First-principles data

r2SCAN meta-GGA predicts that monoclinic Hf₃Fe₂Pd₂As₄ (Pm) has a Hf 5d partial density of states at the Fermi level per eV per Hf atom of 0.23, a Fe 3d partial density of states at the Fermi level per eV per Fe atom of 0.27, a Pd 4d partial density of states at the Fermi level per eV per Pd atom of 0.077, an As 4s partial density of states at the Fermi level per eV per As atom of 0.005 and an As 4p partial density of states at the Fermi level per eV per As atom of 0.062. r2SCAN meta-GGA gives cubic ScZrIrCu (F-43m) a Sc 3d partial density of states at the Fermi level per eV per Sc atom of 0.52, a Zr 4d partial density of states at the Fermi level per eV per Zr atom of 1.11, an Ir 5d partial density of states at the Fermi level per eV per Ir atom of 0.43 and a Cu 3d partial density of states at the Fermi level per eV per Cu atom of 0.16. r2SCAN meta-GGA gives rhombohedral BaNi₂Ga (R-3m) a Ba 5d partial density of states at the Fermi level per eV per Ba atom of 0.30, a Ni 3d partial density of states at the Fermi level per eV per Ni atom of 0.46, a Ga 4s partial density of states at the Fermi level per eV per Ga atom of 0.024 and a Ga 4p partial density of states at the Fermi level per eV per Ga atom of 0.41. r2SCAN meta-GGA gives CrPd5Au6 (Immm) a Cr 3d partial density of states at the Fermi level per eV per Cr atom of 1.08, a Pd 4d partial density of states at the Fermi level per eV per Pd atom of 0.44 and an Au 5d partial density of states at the Fermi level per eV per Au atom of 0.13. r2SCAN meta-GGA predicts that tetragonal La₂NiRh₄Sn₃ (P-4m2) has a La 5d partial density of states at the Fermi level per eV per La atom of 0.58, a La 4f partial density of states at the Fermi level per eV per La atom of 0.076, a Ni 3d partial density of states at the Fermi level per eV per Ni atom of 1.42, a Rh 4d partial density of states at the Fermi level per eV per Rh atom of 0.46, a Sn 5s partial density of states at the Fermi level per eV per Sn atom of 0.050 and a Sn 5p partial density of states at the Fermi level per eV per Sn atom of 0.35. r2SCAN meta-GGA predicts that Ba2ZnIn3 (Cm) has a Ba 5d partial density of states at the Fermi level per eV per Ba atom of 0.46, a Zn 3d partial density of states at the Fermi level per eV per Zn atom of 0.007, an In 5s partial density of states at the Fermi level per eV per In atom of 0.025 and an In 5p partial density of states at the Fermi level per eV per In atom of 0.45. r2SCAN meta-GGA predicts that tetragonal Ca₂ScMgO (P4/mmm) has a Ca 3d partial density of states at the Fermi level per eV per Ca atom of 0.54, a Sc 3d partial density of states at the Fermi level per eV per Sc atom of 0.55 and an O 2p partial density of states at the Fermi level per eV per O atom of 0.010. r2SCAN meta-GGA predicts that monoclinic Cu₃Ag₂Al₂ (C2/m) has a Cu 3d partial density of states at the Fermi level per eV per Cu atom of 0.084, an Ag 4d partial density of states at the Fermi level per eV per Ag atom of 0.048 and an Al 3p partial density of states at the Fermi level per eV per Al atom of 0.39.